First-principles data

r2SCAN+rVV10 run on C14H16ClNO2 in No. 4 finished: atomic volume = 9.1 Å^3/atom
r2SCAN run on Y8RuGa2 in C2/m finished: atomic volume = 26.8 Å^3/atom
r2SCAN run on B2La2Rh5Sn in No. 127 finished: atomic volume = 15.8 Å^3/atom
r2SCAN run on As2MnNiSr in No. 119 finished: atomic volume = 19.8 Å^3/atom
r2SCAN run on In2Mg8Zn in No. 71 finished: atomic volume = 21.9 Å^3/atom
r2SCAN run on Cr4GaC2As in P-6m2 finished: atomic volume = 11.9 Å^3/atom
r2SCAN run on Cu5Mg7Y in No. 44 finished: atomic volume = 17.5 Å^3/atom
r2SCAN run on GaSm in No. 63 finished: atomic volume = 25.3 Å^3/atom